cadmium magnesium zinc oxide (Cd$_{2}$Mg$_{3}$ZnO$_{6}$) in P1 by DFT (PBEsol) (remark: doubtful) → mean electronic relative permittivity 4.325, long-wavelength refractive index (mean over directions) 2.080
titanium platinum silicide (TiPtSi) in F-43m by DFT (PBEsol) → formation energy -1.0 eV per atom
ordered WTe$_{1.5}$Se$_{0.5}$ in Cm by r²SCAN+rVV10 → highest zone-centre vibration of the computed cell 267.0 cm⁻¹, energy of mixing from WSe2 and WTe2 in the P63/mmc structure 16.30 meV/atom
B$_{2}$PAs in P-4m2 by hybrid DFT (HSE06) → theoretical smallest direct gap 2.028 eV